Computed values

When Hf8Mo (space group I4/mmm) (on the lattice of Ta8Mo) is calculated with PBEsol, the average nearest-neighbor distance is 2.770 angstrom and the average first-shell bond length around the Hf site is 2.947 angstrom. We ran r²SCAN on Rb2PdNiH6 (space group P-3m1) (on the lattice of K2PdNiH6) and found that its average nearest-neighbor distance is 1.865 angstrom and its ⟨d⟩ from the Rb site to its 18 NNs is 3.179 angstrom.